DFT results

DFT-PBEsol predicts that CoPdSi2 (P2_1) (-1.5% biaxial strain in the (001) plane) has an a-axis length of 4.521 angstrom, a cell parameter along the b axis of 4.544 angstrom, a unit-cell parameter c of 4.706 angstrom, a density of 7.614 g/cm^3, a mean nearest-neighbour distance of 2.367 angstrom and a shortest Pd–neighbor distance in the first coordination shell of 2.426 angstrom.
PBE+D3(BJ) predicts that AlB7N6P2 (Pm) (at 1.5 GPa) has a calculated bandgap energy of 0.00 eV.
WC predicts that RuRhGa2 (Fm-3m) has an atomic volume of 13.4 Å^3/atom.
DFT-PBE gives CuPt-ordered GaP0.5As0.5 (+1.5% uniaxial strain along [11-20]) (remark: without LO-TO splitting) a top zone-centre optical mode of 337 cm^-1.